Computed values

When Ti₂ZnGa₃ (R3̄m) is calculated with DFT (PBEsol), the elastic constant C33 is 258.2 GPa, the elastic constant C44 is 89.79 GPa, the Drude plasma energy (mean over directions) is 2.372 eV, the Drude plasma energy (in the basal plane) is 2.432 eV, the Drude plasma energy (along c) is 2.248 eV and the resistivity times mean free path, ρλ (mean over directions) is 21.93 10⁻¹⁶ Ω m².